Task: estimate the GGA-PBEsol result for the (110) surface of NiCu3 (Pmmm) (4.1 Å film).
Answer: work function φ 4.98 eV

Task: estimate the r²SCAN result for the (110) surface of IrNiCuAl3 (P4mm) (4.2 Å film).
Answer: work function φ 4.83 eV

Q: What does DFT-LDA give for the Al2Li3 (0001) surface (R-3m) (thickness t = 18.8 Å)?
A: The work function φ is 4.08 eV.

When Al (Fm-3m) is measured, the work function is 4.1 eV (gate electrode metal).
Task: estimate the GGA-PBEsol result for the (10-10) surface of hcp Al (P63/mmc) (9.8 Å film).
Answer: work function φ 4.06 eV

Task: estimate the GGA-PBEsol result for the (100) surface of Pt2Mo-type VNi2 (Immm) (3.7 Å film).
Answer: work function φ 4.60 eV

Q: What does PW91 give for the La2NiS4 (100) surface (I4/mmm) (thickness t = 9.4 Å)?
A: The work function φ is 5.03 eV.

Q: What does vdW-DF-C09 give for the CuNi (100) surface (C2/m) (thickness t = 8.1 Å)?
A: The work function φ is 5.18 eV.

Task: estimate the GGA-PBE result for a thin film exposing the (0001) face of Co2Fe (slab thickness ca. 12 Å, Miller indices {111} in the underlying cubic lattice, Pd substitution at the outermost Co positions) (remark: doubtful).
Answer: work function φ 4.85 eV